When a loss peak (mostly the bend of NH bonded to two Si) in the infrared difference spectrum (after less before, reacting groups only, field normal to the surface, 20 cm-1 line width) of the step Mo(CO)6 → Mo(CO)5* + CO on β-Si3N4(0001) with 6.0 NH2 and 6.0 NH per nm² (1.5 nm² cell) is calculated with r2SCAN+rVV10 (remark: such values missed their lab check in r2SCAN+rVV10; the product may have lower forms), the harmonic wavenumber is 1221 1/cm.
We ran DFT (r2SCAN) on the silicon–hydrogen complex (Si_Al–H_i) in corundum (alumina) (charge 0, C1 symmetry, local vibrational mode: the highest of 3, mainly a stretch of Si-H) (remark: the structure may be metastable in r2SCAN) and found that its harmonic wavenumber is 2769 1/cm, its harmonic frequency with the defect's H replaced by D is 1990 1/cm and its harmonic LVM frequency ω with ³⁰Si instead of ²⁸Si as the defect Si atom is 2766 1/cm.